First-principles data

Formula & Symmetry & Method & Magnetic moment [Bohr magnetons per atom] \\
\hline
Pb2MgSe3 & Imm2 & rev-vdW-DF2 & 0.0 \\
K$_{2}$Li$_{2}$HfTe$_{4}$ & C2/m & r2SCAN & 0.0 \\
Ga$_{3}$BO$_{6}$ & Pna2$_{1}$ & r2SCAN & 0.0 \\
Na2Zr(OH)6 & P-3 & r2SCAN+rVV10 & 0.0 \\
SrCaZr$_{2}$O$_{6}$ & Pmc2$_{1}$ & r2SCAN & 0.0 \\
LiAuAl$_{2}$Te$_{4}$ & I$\bar{4}$ & r2SCAN & 0.0 \\
WMoO$_{6}$ & Pm & r2SCAN+D4 & 0.0 \\
Ba2ScPaO6 & R-3 & r2SCAN+rVV10 & 0.0 \\
WGeAs & C2/m & r2SCAN+rVV10 & 0.0 \\
Li$_{2}$YZn$_{2}$As$_{2}$ & R$\bar{3}$m & r2SCAN & 0.0 \\
GaTeI & Pnma & r2SCAN+D4 & 0.0 \\
Mg$_{2}$RuH$_{2}$ & I4/mmm & r2SCAN & 0.0 \\
Tl$_{2}$Pd$_{5}$Se$_{6}$ & R$\bar{3}$m & r2SCAN & 0.0 \\
ScFeIr$_{6}$ & P4/mmm & r2SCAN & 0.0 \\
La$_{2}$ThS$_{4}$ & I$\bar{4}$2d & r2SCAN & 0.0 \\
KBaNb2O6 & Fm-3m & r2SCAN & 0.0 \\